r2SCAN run on D03 CoFe3, Ga at infinite dilution finished: heat of solution of Ga = -0.37 eV, heat of solution of Ga at saturation = 0.07 eV, change of volume by one atom of Ga = 2.3 Å³
r2SCAN run on Ti3B4 in Immm, dilute Ga solute finished: heat of solution of Ga = 1.18 eV, heat of solution of Ga at saturation = 2.15 eV, change of volume by one atom of Ga = 10.8 Å³
r2SCAN run on Si2Zr3 in P4/mbm, No. 127, Ga at infinite dilution finished: heat of solution of Ga = -1.10 eV, heat of solution of Ga at saturation = 0.03 eV, change of volume by one atom of Ga = 2.6 Å³
r2SCAN run on Co3Ge5Sc2 in Cmc21, No. 36, Ga at infinite dilution finished: heat of solution of Ga = -0.08 eV, heat of solution of Ga at saturation = 0.11 eV, change of volume by one atom of Ga = 0.1 Å³, excess of the heat at saturation over that from the element = 0.20 eV
r2SCAN run on MoSi in P4/nmm, dilute Ga solute finished: heat of solution of Ga = 0.18 eV, heat of solution of Ga at saturation = 0.32 eV, change of volume by one atom of Ga = 2.3 Å³
r2SCAN run on Ta2N in P-31m, dilute Ga solute finished: heat of solution of Ga = 2.13 eV, heat of solution of Ga at saturation = 2.48 eV, change of volume by one atom of Ga = 0.1 Å³
r2SCAN run on MnP-type PdSi, Ga at infinite dilution finished: heat of solution of Ga = -0.46 eV, heat of solution of Ga at saturation = -0.18 eV, change of volume by one atom of Ga = 1.0 Å³
r2SCAN run on Hf4N3 in R3m, No. 160, Ga at infinite dilution finished: heat of solution of Ga = 1.38 eV, heat of solution of Ga at saturation = 2.45 eV, change of volume by one atom of Ga = 0.5 Å³
r2SCAN run on Cr3Si4 in I4/mmm, dilute Ga solute finished: heat of solution of Ga = 0.46 eV, heat of solution of Ga at saturation = 0.56 eV, change of volume by one atom of Ga = 2.4 Å³, excess of the heat at saturation over that from the element = 0.10 eV
LDA run on ε-CoSi, Ga at infinite dilution finished: heat of solution of Ga = -0.41 eV, heat of solution of Ga at saturation = 0.12 eV, change of volume by one atom of Ga = 2.6 Å³
r2SCAN run on B3Co10Ge in Fm-3m, No. 225, Ga at infinite dilution finished: heat of solution of Ga = -0.35 eV, heat of solution of Ga at saturation = 0.03 eV, change of volume by one atom of Ga = 1.2 Å³
r2SCAN run on Ir3B2 in Fdd2, dilute Ga solute finished: heat of solution of Ga = 0.24 eV, heat of solution of Ga at saturation = 1.22 eV, change of volume by one atom of Ga = 0.6 Å³
r2SCAN run on BHf4N3 in Pm-3m, No. 221, Ga at infinite dilution finished: heat of solution of Ga = 2.71 eV, heat of solution of Ga at saturation = 3.81 eV, change of volume by one atom of Ga = 15.0 Å³
r2SCAN run on monoclinic FeGe, Ga at infinite dilution finished: heat of solution of Ga = -0.36 eV, heat of solution of Ga at saturation = -0.15 eV, change of volume by one atom of Ga = -0.5 Å³
r2SCAN run on CoGe2 in Cmce, No. 64, Ga at infinite dilution finished: heat of solution of Ga = -0.21 eV, heat of solution of Ga at saturation = -0.01 eV, change of volume by one atom of Ga = -0.3 Å³
r2SCAN run on Ge2Nb in P6222, No. 180, Ga at infinite dilution finished: heat of solution of Ga = -0.26 eV, heat of solution of Ga at saturation = -0.07 eV, change of volume by one atom of Ga = 0.2 Å³, excess of the heat at saturation over that from the element = 0.18 eV